{"compound": "tetragonal InScLu₂N₄", "space_group": "P4/mmm", "method": "PBEsol", "B_0 [GPa]": 187}
{"compound": "tetragonal Ni₅GeGa", "space_group": "P4/mmm", "method": "PET-OMat-S (machine-learned potential)", "B_0 [GPa]": 158}
{"compound": "tetragonal SnMg₂SiP₄", "space_group": "I4̄", "method": "PET-OMAD-S (machine-learned potential)", "B_0 [GPa]": 66}
{"compound": "orthorhombic Hg₄SSe₂Te", "space_group": "Pmm2", "method": "Stillinger-Weber (force field)", "B_0 [GPa]": 51}
{"compound": "rhombohedral YScO₃", "space_group": "R3̄", "method": "PBEsol", "B_0 [GPa]": 164}
{"compound": "orthorhombic Ti₂Hf₂CN₃", "space_group": "Pmmm", "method": "PET-MAD-S 1.6 (machine-learned potential)", "B_0 [GPa]": 246}
{"compound": "tetragonal VMo₂HfC₄", "space_group": "P4/mmm", "method": "PBEsol", "B_0 [GPa]": 317}
{"compound": "monoclinic Ga₃Mg₆SiGe₂", "space_group": "C2", "method": "r2SCAN", "B_0 [GPa]": 61}
{"compound": "monoclinic AlGa₄InNSb₅", "space_group": "Cm", "method": "PET-OMat-S (machine-learned potential)", "B_0 [GPa]": 48}
{"compound": "BeCd2SeTe2", "space_group": "P3m1", "method": "LDA", "B_0 [GPa]": 50}
{"compound": "tetragonal Ag₂ScSb", "space_group": "P4/mmm", "method": "PBEsol", "B_0 [GPa]": 91}
{"compound": "tetragonal SnAuSr", "space_group": "P4/nmm", "method": "PBEsol", "B_0 [GPa]": 46}
{"compound": "monoclinic AlSc₃GeO₈", "space_group": "Cm", "method": "MACE-MPA-0+D3(BJ) (machine-learned potential)", "B_0 [GPa]": 130}
{"compound": "cubic V₄NbSc", "space_group": "F4̄3m", "method": "PET-OMAD-S (machine-learned potential)", "remark": "doubtful: the cell is unstable against strain in DFT", "B_0 [GPa]": 133}
{"compound": "orthorhombic Pd₄Sr₄SbAs₃", "space_group": "Imm2", "method": "PET-OMAD-S (machine-learned potential)", "B_0 [GPa]": 65}
{"compound": "orthorhombic Al₃Ga₂N₅", "space_group": "Imm2", "method": "PET-OMat-S (machine-learned potential)", "B_0 [GPa]": 182}
{"compound": "RbLaO2", "space_group": "P63/mmc", "method": "MACE-MPA-0 (machine-learned potential)", "B_0 [GPa]": 62}
{"compound": "Ti2TaGeSi5", "space_group": "C2", "method": "PET-MAD-S 1.6 (machine-learned potential)", "B_0 [GPa]": 142}
{"compound": "Sr8RuRh3", "space_group": "Pm-3m", "method": "PBEsol", "B_0 [GPa]": 35}
{"compound": "LaRhGa", "space_group": "Amm2", "method": "PET-OMat-S (machine-learned potential)", "B_0 [GPa]": 78}
{"compound": "orthorhombic Ga₂AsSb", "space_group": "Pmm2", "method": "PET-OMAD-S (machine-learned potential)", "B_0 [GPa]": 55}
{"compound": "orthorhombic Ir₂Nb₃Ti₃", "space_group": "Pmm2", "method": "PBEsol", "B_0 [GPa]": 213}
{"compound": "rhombohedral Ni₅FeTe₆", "space_group": "R3̄", "method": "SevenNet-0 (machine-learned potential)", "B_0 [GPa]": 107}
{"compound": "orthorhombic Ga₂ZrHf₅N₂", "space_group": "Amm2", "method": "PET-MAD-S 1.6 (machine-learned potential)", "B_0 [GPa]": 130}
{"compound": "trigonal La₂N", "space_group": "P3̄m1", "method": "PBEsol", "B_0 [GPa]": 44}
{"compound": "triclinic InZnAgTe₂Se", "space_group": "P1", "method": "PBEsol", "B_0 [GPa]": 49}
{"compound": "monoclinic Sn₅C₂Ge₃", "space_group": "Cm", "method": "PET-OMat-S (machine-learned potential)", "B_0 [GPa]": 62}
{"compound": "Pt2Zn2Si", "space_group": "P-3m1", "method": "PBEsol", "B_0 [GPa]": 168}
{"compound": "rhombohedral In₈P₇As", "space_group": "R3m", "method": "PET-OMAD-S (machine-learned potential)", "B_0 [GPa]": 63}
{"compound": "tetragonal InHfSc₂C", "space_group": "P4/mmm", "method": "PET-OMAD-S (machine-learned potential)", "B_0 [GPa]": 112}
{"compound": "tetragonal Ga₂Co", "space_group": "P4/mmm", "method": "MACE-MPA-0 (machine-learned potential)", "B_0 [GPa]": 125}
{"compound": "tetragonal Al₆PAs₅", "space_group": "P4̄m2", "method": "GFN1-xTB (tight binding)", "B_0 [GPa]": 68}